## ordered Ge₀.₇₅Si₀.₂₅C (space group #6)
LDA results
mean atomic volume: 11.8 Å^3/atom